1. N on O's site near the interface of amorphous Al2O3 on amorphous In3GaZn2O8, 6.9 Å into the amorphous In3GaZn2O8 from interface 1: HISS (remark: one site in one model; the glass itself may hold the carrier; includes a wider rearrangement of the stack; the same calculation in HSE06 missed its lab check) (+3/-1) charge transition level above the VBM of amorphous In3GaZn2O8 2.27 eV
2. In_Hf near the a-HfO2/a-In3GaZn2O8 interface, 2.1 Å into the amorphous HfO2 from interface 1, at a site bonded to 8 O: HISS (remark: one site in one model; a metastable level in HSE06; the same calculation in HSE06 missed its lab check) (0/-1) charge transition level above the VBM of amorphous In3GaZn2O8 1.22 eV